Calculated properties

## InGaZnO4 (space group R3m) doped with 3.1×10²¹ cm⁻³ Hf on 25% of the Ga sites, crystal with Ga and Zn in separate layers, periodic array of neutral dopants, at the undoped r2SCAN lattice, no spin-orbit coupling
HSE06 on r²SCAN geometries results
remark: not checked against measurements
VBM shift upon doping, with host-core alignment: -0.148 eV
valence-band-edge spectral weight after doping: 94 %
Hf contribution to the valence band maximum: 0.7 %
CBM shift upon doping, with host-core alignment: -0.232 eV
spectral weight retained by the conduction band edge: 95 %
Hf contribution to the conduction band minimum: 2.4 %

## heavily doped InAs (F-43m) with 3.7% substitution of In by Sn ([Sn] = 6.6×10²⁰ cm⁻³), periodic array of neutral dopants, at the undoped r2SCAN+rVV10 lattice, no spin-orbit coupling
TASK on r²SCAN geometries results
remark: not checked against measurements
VBM shift upon doping, with host-core alignment: -0.041 eV
valence-band-edge spectral weight after doping: 99 %
Sn contribution to the valence band maximum: 0.6 %
CBM shift upon doping, with host-core alignment: -0.152 eV
spectral weight retained by the conduction band edge: 92 %
Sn contribution to the conduction band minimum: 5.3 %

## lead-doped germanium (Fd-3m) with a substitutional dopant concentration of 6.8×10²⁰ cm⁻³ (1.56 at.%), periodic array of neutral dopants, at the undoped r2SCAN lattice, no spin-orbit coupling, conduction band edge taken at L
TASK on r²SCAN geometries results
remark: not checked against measurements
VBM shift upon doping, with host-core alignment: 0.046 eV
valence-band-edge spectral weight after doping: 98 %
Pb contribution to the valence band maximum: 2.8 %
CBM shift upon doping, with host-core alignment: -0.001 eV
spectral weight retained by the conduction band edge: 98 %
Pb contribution to the conduction band minimum: 1.6 %

## SiGe (F-43m) with Tl on 1.56% of the Ge sites (3.7×10²⁰ cm⁻³), ordered alloy, periodic array of neutral dopants, at the undoped r2SCAN lattice, no spin-orbit coupling
TASK on r²SCAN geometries results
remark: not checked against measurements
VBM shift upon doping, with host-core alignment: 0.144 eV
valence-band-edge spectral weight after doping: 85 %
Tl contribution to the valence band maximum: 5.8 %
CBM shift upon doping, with host-core alignment: 0.028 eV
spectral weight retained by the conduction band edge: 99 %
Tl contribution to the conduction band minimum: 0.6 %

## 3C-SiC (F-43m) with Te on 1.56% of the Si sites (7.6×10²⁰ cm⁻³), periodic array of neutral dopants, at the undoped r2SCAN lattice, no spin-orbit coupling
TASK on r²SCAN geometries results
remark: not checked against measurements
VBM shift upon doping, with host-core alignment: -0.046 eV
valence-band-edge spectral weight after doping: 98 %
Te contribution to the valence band maximum: 0.2 %
CBM shift upon doping, with host-core alignment: -0.163 eV
spectral weight retained by the conduction band edge: 98 %
Te contribution to the conduction band minimum: 8.4 %

## InP (F-43m) with Cd on 3.7% of the In sites (7.3×10²⁰ cm⁻³), periodic array of neutral dopants, at the undoped r2SCAN+rVV10 lattice, no spin-orbit coupling
TASK on r²SCAN geometries results
remark: not checked against measurements
VBM shift upon doping, with host-core alignment: 0.106 eV
valence-band-edge spectral weight after doping: 94 %
Cd contribution to the valence band maximum: 3.2 %
CBM shift upon doping, with host-core alignment: 0.062 eV
spectral weight retained by the conduction band edge: 97 %
Cd contribution to the conduction band minimum: 0.5 %

## 3C-SiC (space group F-43m) doped with 1.8×10²¹ cm⁻³ Al occupying 3.7% of the Si sites, periodic array of neutral dopants, at the undoped r2SCAN lattice, no spin-orbit coupling
TASK on r²SCAN geometries results
remark: not checked against measurements
VBM shift upon doping, with host-core alignment: 0.129 eV
valence-band-edge spectral weight after doping: 88 %
Al contribution to the valence band maximum: 3.0 %
CBM shift upon doping, with host-core alignment: 0.087 eV
spectral weight retained by the conduction band edge: 99 %
Al contribution to the conduction band minimum: 1.6 %

## antimony-doped silicon (Fd-3m) with a substitutional dopant concentration of 3.9×10²⁰ cm⁻³ (0.781 at.%), periodic array of neutral dopants, at the undoped r2SCAN lattice, no spin-orbit coupling
r2SCAN results
remark: not checked against measurements
VBM shift upon doping, with host-core alignment: -0.021 eV
valence-band-edge spectral weight after doping: 100 %
Sb contribution to the valence band maximum: 1.4 %
CBM shift upon doping, with host-core alignment: -0.034 eV
spectral weight retained by the conduction band edge: 99 %
Sb contribution to the conduction band minimum: 2.8 %

## GaAs (F-43m) with 6.25% of the Ga atoms replaced by Be (1.4×10²¹ cm⁻³), periodic array of neutral dopants, at the undoped r2SCAN lattice, no spin-orbit coupling
LAK on r²SCAN geometries results
remark: not checked against measurements
VBM shift upon doping, with host-core alignment: 0.093 eV
valence-band-edge spectral weight after doping: 99 %
Be contribution to the valence band maximum: 1.2 %
CBM shift upon doping, with host-core alignment: 0.139 eV
spectral weight retained by the conduction band edge: 98 %
Be contribution to the conduction band minimum: 1.3 %

## N-doped 3C-SiC (F-43m, 4.5×10²⁰ cm⁻³, 0.926% of Si sites substituted), periodic array of neutral dopants, at the undoped r2SCAN lattice, site symmetry 3m, no spin-orbit coupling
TASK on r²SCAN geometries results
remark: not checked against measurements
VBM shift upon doping, with host-core alignment: 0.005 eV
valence-band-edge spectral weight after doping: 86 %
N contribution to the valence band maximum: 0.9 %
valence band edge spin splitting (minority minus majority): -0.069 eV
CBM shift upon doping, with host-core alignment: 0.033 eV
spectral weight retained by the conduction band edge: 94 %

## nitrogen-doped silicon (Fd-3m) with a substitutional dopant concentration of 7.7×10²⁰ cm⁻³ (1.56 at.%), periodic array of neutral dopants, at the undoped r2SCAN lattice, site symmetry 3m, no spin-orbit coupling
LAK on r²SCAN geometries results
remark: not checked against measurements; another form is close in energy, and other methods may prefer it
VBM shift upon doping, with host-core alignment: -0.021 eV
valence-band-edge spectral weight after doping: 89 %
N contribution to the valence band maximum: 1.8 %
valence band edge spin splitting (minority minus majority): -0.017 eV
CBM shift upon doping, with host-core alignment: -0.061 eV
spectral weight retained by the conduction band edge: 51 %

## heavily doped InAs (F-43m) with 3.12% substitution of As by Ge ([Ge] = 5.6×10²⁰ cm⁻³), periodic array of neutral dopants, at the undoped r2SCAN+rVV10 lattice, no spin-orbit coupling
r2SCAN results
remark: not checked against measurements
VBM shift upon doping, with host-core alignment: 0.109 eV
valence-band-edge spectral weight after doping: 94 %
Ge contribution to the valence band maximum: 6.3 %
CBM shift upon doping, with host-core alignment: 0.078 eV
spectral weight retained by the conduction band edge: 99 %
Ge contribution to the conduction band minimum: 1.4 %

## GaAs (F-43m) with 6.25% of the Ga atoms replaced by Cd (1.4×10²¹ cm⁻³), periodic array of neutral dopants, at the undoped r2SCAN lattice, no spin-orbit coupling
HSE06 on r²SCAN geometries results
remark: not checked against measurements
VBM shift upon doping, with host-core alignment: 0.172 eV
valence-band-edge spectral weight after doping: 93 %
Cd contribution to the valence band maximum: 3.9 %
CBM shift upon doping, with host-core alignment: 0.114 eV
spectral weight retained by the conduction band edge: 94 %
Cd contribution to the conduction band minimum: 1.1 %

## InAs (F-43m) with 6.25% of the As atoms replaced by Si (1.1×10²¹ cm⁻³), periodic array of neutral dopants, at the undoped r2SCAN+rVV10 lattice, no spin-orbit coupling
HSE06 on r²SCAN geometries results
remark: not checked against measurements
VBM shift upon doping, with host-core alignment: 0.171 eV
valence-band-edge spectral weight after doping: 95 %
Si contribution to the valence band maximum: 6.3 %
CBM shift upon doping, with host-core alignment: 0.180 eV
spectral weight retained by the conduction band edge: 98 %
Si contribution to the conduction band minimum: 2.7 %

## heavily Al-doped In2O3 (Ia-3) with 3.12% substitution on the In sublattice (9.5×10²⁰ cm⁻³), periodic array of neutral dopants, site beside 6 O, at the undoped r2SCAN lattice, site symmetry -3, no spin-orbit coupling
TASK on r²SCAN geometries results
remark: not checked against measurements; another form is close in energy, and other methods may prefer it
VBM shift upon doping, with host-core alignment: 0.024 eV
valence-band-edge spectral weight after doping: 93 %
Al contribution to the valence band maximum: 0.1 %
CBM shift upon doping, with host-core alignment: 0.019 eV
spectral weight retained by the conduction band edge: 100 %
Al contribution to the conduction band minimum: 0.6 %

## germanium (space group Fd-3m) with a substitutional aluminum concentration of 1.4×10²¹ atoms/cm³ (3.12 at.%), periodic array of neutral dopants, at the undoped r2SCAN lattice, no spin-orbit coupling, conduction band edge taken at L
HSE06 on r²SCAN geometries results
remark: not checked against measurements
VBM shift upon doping, with host-core alignment: 0.131 eV
valence-band-edge spectral weight after doping: 97 %
Al contribution to the valence band maximum: 2.3 %
CBM shift upon doping, with host-core alignment: 0.113 eV
spectral weight retained by the conduction band edge: 94 %
Al contribution to the conduction band minimum: 1.3 %

## hexagonal GaN (P63mc) in which Sn substitutes for 2.08% of the Ga (dopant concentration 9.2×10²⁰ cm⁻³), periodic array of neutral dopants, at the undoped r2SCAN lattice, no spin-orbit coupling
LAK on r²SCAN geometries results
remark: not checked against measurements
VBM shift upon doping, with host-core alignment: -0.034 eV
valence-band-edge spectral weight after doping: 99 %
Sn contribution to the valence band maximum: 0.2 %
CBM shift upon doping, with host-core alignment: -0.134 eV
spectral weight retained by the conduction band edge: 98 %
Sn contribution to the conduction band minimum: 3.1 %

## InP (F-43m) with Bi on 3.12% of the P sites (6.1×10²⁰ cm⁻³), periodic array of neutral dopants, at the undoped r2SCAN+rVV10 lattice, no spin-orbit coupling
r2SCAN results
remark: not checked against measurements
VBM shift upon doping, with host-core alignment: 0.114 eV
valence-band-edge spectral weight after doping: 88 %
Bi contribution to the valence band maximum: 9.5 %
CBM shift upon doping, with host-core alignment: 0.012 eV
spectral weight retained by the conduction band edge: 97 %
Bi contribution to the conduction band minimum: 0.8 %

## 2H-WSe2 (P63/mmc) with a substitutional Nb_W density of 6.7×10²⁰ cm⁻³ (4.17% of the W sublattice), bulk layered crystal, periodic array of neutral dopants, at the undoped r2SCAN+rVV10 lattice, no spin-orbit coupling
TASK on r²SCAN+rVV10 geometries results
remark: not checked against measurements
VBM shift upon doping, with host-core alignment: 0.078 eV
valence-band-edge spectral weight after doping: 97 %
Nb contribution to the valence band maximum: 4.3 %
CBM shift upon doping, with host-core alignment: 0.030 eV
spectral weight retained by the conduction band edge: 98 %
Nb contribution to the conduction band minimum: 0.7 %

## 3C-SiC (space group F-43m) doped with 3.0×10²¹ cm⁻³ As occupying 6.25% of the Si sites, periodic array of neutral dopants, at the undoped r2SCAN lattice, no spin-orbit coupling
HSE06 on r²SCAN geometries results
remark: not checked against measurements
VBM shift upon doping, with host-core alignment: -0.103 eV
valence-band-edge spectral weight after doping: 99 %
As contribution to the valence band maximum: 1.4 %
CBM shift upon doping, with host-core alignment: -0.177 eV
spectral weight retained by the conduction band edge: 99 %
As contribution to the conduction band minimum: 6.4 %

## heavily doped InP (F-43m) with 3.7% substitution of P by Se ([Se] = 7.3×10²⁰ cm⁻³), periodic array of neutral dopants, at the undoped r2SCAN+rVV10 lattice, no spin-orbit coupling
HSE06 on r²SCAN geometries results
remark: not checked against measurements
VBM shift upon doping, with host-core alignment: -0.064 eV
valence-band-edge spectral weight after doping: 98 %
Se contribution to the valence band maximum: 1.5 %
CBM shift upon doping, with host-core alignment: -0.136 eV
spectral weight retained by the conduction band edge: 97 %
Se contribution to the conduction band minimum: 2.4 %

## β-Ga2O3 (C2/m) with Sn on 8.33% of the Ga sites (3.2×10²¹ cm⁻³), periodic array of neutral dopants, site beside 6 O, at the undoped r2SCAN lattice, site symmetry m, no spin-orbit coupling
HSE06 on r²SCAN geometries results
remark: not checked against measurements
VBM shift upon doping, with host-core alignment: -0.129 eV
valence-band-edge spectral weight after doping: 95 %
Sn contribution to the valence band maximum: 0.2 %
CBM shift upon doping, with host-core alignment: -0.552 eV
spectral weight retained by the conduction band edge: 97 %
Sn contribution to the conduction band minimum: 11 %

## heavily doped SiGe (F-43m) with 1.56% substitution of Si by In ([In] = 3.7×10²⁰ cm⁻³), ordered alloy, periodic array of neutral dopants, at the undoped r2SCAN lattice, no spin-orbit coupling
TASK on r²SCAN geometries results
remark: not checked against measurements
VBM shift upon doping, with host-core alignment: 0.118 eV
valence-band-edge spectral weight after doping: 88 %
In contribution to the valence band maximum: 4.1 %
CBM shift upon doping, with host-core alignment: 0.027 eV
spectral weight retained by the conduction band edge: 98 %
In contribution to the conduction band minimum: 0.4 %

## heavily doped InAs (F-43m) with 3.7% substitution of As by Ge ([Ge] = 6.6×10²⁰ cm⁻³), periodic array of neutral dopants, at the undoped r2SCAN+rVV10 lattice, no spin-orbit coupling
HSE06 on r²SCAN geometries results
remark: not checked against measurements
VBM shift upon doping, with host-core alignment: 0.179 eV
valence-band-edge spectral weight after doping: 88 %
Ge contribution to the valence band maximum: 9.7 %
CBM shift upon doping, with host-core alignment: 0.085 eV
spectral weight retained by the conduction band edge: 98 %
Ge contribution to the conduction band minimum: 1.6 %